DFT results

* chalcopyrite GaCuS2 (space group I-42d), Ga_{i}^0, 32 atoms per supercell: DFT-r2SCAN max. displacement of host atoms 0.804 Å